monoclinic ZrO2, Pb_Zr, charge -1, spin 1/2, about C1 symmetry, nucleus: Zr with 7 O at 2.00 to 2.28 Å, 3.95 Å from the atom with the most spin by DD-PBE0 on HSE06 geometries (remark: this charge is never the stable one) → quadrupole coupling eQVzz/h of ⁹¹Zr -27.8 MHz, net spin on the atom (in its Voronoi cell) 0.010 electrons